With rev-vdW-DF2, we obtain for the (010) surface of HfNiP (space group Pnma) (3.7 Å film) (remark: doubtful: it includes the strain energy of another functional's geometry) an E_surf of 2.26 J/m^2.

With PET-OMat-S (machine-learned potential), we obtain for a (10-11)-oriented surface of Sn4CuPd2 (space group No. 166) (slab thickness = 11.0 Å) an E_surf of 0.58 J/m^2.

With BEEF-vdW, we obtain for a (111)-oriented surface of WFr2Br6 (space group No. 225) (slab thickness = 12.3 Å) an E_surf of 0.13 J/m^2.

With DFT (LDA), we obtain for a (11-20)-oriented surface of Al2NiPtTi2 (space group No. 187) (slab thickness = 8.7 Å) (remark: doubtful: it includes the strain energy of another functional's geometry) an E_surf of 2.32 J/m^2.

Calculations on a (110)-oriented surface of GaPt2Zr2Sb (space group No. 122) (slab thickness = 6.6 Å) with PET-OMAD-S (machine-learned potential) yield an E_surf of 1.72 J/m^2.

With DFT (PBEsol), we obtain for the (010) surface of NpPt (space group Cmcm) (15.4 Å film) an E_surf of 1.24 J/m^2.

With hybrid DFT (HSE06), we obtain for the (010) surface of CsPdTe (space group C2/m) (6.9 Å film) (remark: doubtful: it includes the strain energy of another functional's geometry) an E_surf of 0.50 J/m^2.

With WC, we obtain for a (001)-oriented surface of CoZr2Si2 (space group No. 12) (slab thickness = 8.2 Å) (remark: doubtful: it includes the strain energy of another functional's geometry) an E_surf of 2.23 J/m^2.

With PBEsol+D3(BJ), we obtain for the (010) surface of K2HgTe2 (space group C2/m) (14.1 Å film) (remark: doubtful: it includes the strain energy of another functional's geometry) an E_surf of 0.23 J/m^2.

Calculations on a (100)-oriented surface of Y4CS3 (space group No. 139) (slab thickness = 5.4 Å) with DFT (PBEsol) yield an E_surf of 0.74 J/m^2.

With MACE-MPA-0 (machine-learned potential), we obtain for a (001)-oriented surface of Au5Pd4Sc (space group No. 2) (slab thickness = 6.1 Å) an E_surf of 1.11 J/m^2.

With DFT (r2SCAN), we obtain for a (001)-oriented surface of AlCu2 (space group No. 63) (slab thickness = 4.2 Å) an E_surf of 1.32 J/m^2.

Calculations on the (110) surface of PtSi (space group I4/mcm) (11.6 Å film) with DFT (r2SCAN) yield an E_surf of 0.95 J/m^2.

Calculations on a (11-20)-oriented surface of InAg4Au (space group No. 156) (slab thickness = 5.9 Å) with DFT (LDA) (remark: doubtful: it includes the strain energy of another functional's geometry) yield an E_surf of 1.22 J/m^2.

Calculations on a (110)-oriented surface of Pd5Hf3 (space group No. 123) (slab thickness = 7.2 Å) with mBEEF (remark: doubtful: it includes the strain energy of another functional's geometry) yield an E_surf of 1.49 J/m^2.

Calculations on a (11-20)-oriented surface of LiSbO3 (space group No. 167) (slab thickness = 10.4 Å) with DFT (PBEsol) yield an E_surf of 1.50 J/m^2.